[HSE06-D3(BJ)//r2SCAN+rVV10] alpha-cristobalite SiO2 (101) surface, single silanol coverage 4.9 /nm², reaction O-Ni(C5H5)* + NH3 → O-Ni(NH2)* + CpH (co-reactant's ligand exchange; following O-H* + NiCp2 → O-Ni(C5H5)* + CpH; the grafted Ni is bonded to one O of the surface), 1.63 nm² surface cell (remark: r2SCAN+rVV10 missed its lab check on barriers): activation energy from the adsorbed state = 2.12 eV, ΔETS with reactants at infinite separation as reference = 1.09 eV, barrier for the back reaction of the adsorbed products = 0.43 eV, Ea,overall incl. desorption (largest energy increase from any state to a later one) = 2.31 eV
[RPBE//r2SCAN+rVV10] (100)-oriented Si0.5Ge0.5 with a 2×1 surface whose dimer atoms each carry one H, etch step Cl2(g) → Cl (on the site's neighbour Ge) + Cl (on the site's own Si), with the surface's Si-Ge parted (the first reaction of Cl2 near the Si-Si back bond of (*Ge)(*GeH)(*Si)SiH), at a site with one Si that starts bonded to H at 1.49, Si at 2.36, Ge at 2.40 and Ge at 2.45 Å, 1.22 nm² cell (remark: r2SCAN+rVV10 missed its lab check on barriers; another bond may react more easily; one random arrangement of the alloy): activation energy from the adsorbed state = 0.36 eV, saddle-point energy relative to the separated-reactant asymptote = 0.44 eV, activation energy of the reverse reaction = 2.84 eV, overall energy barrier (largest rise from any state to a later one) = 0.44 eV
[RPBE//r2SCAN+rVV10] clean GaN(10-10), with one Mg atom in the nearest like top site that isn't bonded to the site, reaction Ga(CH3)3(g) → Ga(CH3)2* + CH3* (dissociative adsorption; Ga(CH3)2 goes to the N atom and CH3 to the Ga atom) at two bonded surface atoms (bare Ga and bare N), 1.32 nm² cell (remark: r2SCAN+rVV10 missed its lab check on barriers; a lower path may exist): activation energy from the adsorbed state = 0.01 eV, ΔETS with reactants at infinite separation as reference = -0.42 eV, reverse reaction barrier = 0.66 eV
[HSE06-D3(BJ)//r2SCAN+rVV10] Si(100)-(2×1):H (one H per dimer atom), reaction Si-H* + Ge2H6 → Si-GeH3* + GeH4 (ligand exchange on a hydrogen-ended surface; GeH3 = germyl), 1.18 nm² supercell (remark: not checked against measurements): activation energy from the adsorbed state = 2.46 eV, saddle-point energy relative to the reactant asymptote = 1.92 eV, transition-state energy relative to the adsorbed products = 1.05 eV, overall ΔE‡ including the desorption step (greatest rise from any state to any that follows it) = 2.46 eV
[rev-vdW-DF2//r2SCAN+rVV10] bare zinc-blende ZnS(110), etch step (*Cl)(*SH)2ZnCl → the surface without it + ZnCl2(g) (ZnCl2 leaving; once the site has reacted with 2 HCl), 1.22 nm² cell (remark: not checked against measurements; no saddle was found): ΔE‡ = 0.95 eV
[rev-vdW-DF2//r2SCAN+rVV10] unmodified (001) face of monoclinic-phase ZrO2, etch step CH3Cl(g) → CH3 (on 1 O) + Cl (on 2 Zr) (CH3Cl breaking its C-Cl bond), 1.07 nm² surface cell (remark: not checked against measurements; the surface is metastable, as it has a lower form): activation energy from the adsorbed state = 1.67 eV, saddle-point energy relative to the separated reactants = 0.94 eV, Ea,rev = 2.67 eV
[HSE06-D3(BJ)//r2SCAN+rVV10] pristine AlN(11-20), reaction Si2H6(g) → SiH3* + SiH3* (dissociative adsorption; SiH3 goes to the N atom and SiH3 to the Al atom) at two bonded surface atoms (bare Al and bare N), 1.07 nm² supercell (remark: r2SCAN+rVV10 missed its lab check on barriers; a higher saddle may lie on the way): activation energy from the adsorbed state = 0.46 eV, saddle-point energy relative to the reactant asymptote = -1.56 eV, reverse barrier height = 1.00 eV
[r2SCAN+rVV10] monolayer WSe2, etch step ClF3(g) → ClF2 (near the surface, with no covalent bond to it) + F (on 1 Se), where the ClF2 is held as an anion (ClF3 breaking its Cl-F bond), 1.51 nm² surface cell (remark: not checked against measurements): activation energy from the adsorbed state = 0.23 eV, saddle-point energy relative to the separated-reactant asymptote = -0.22 eV, activation energy of the reverse reaction = 0.42 eV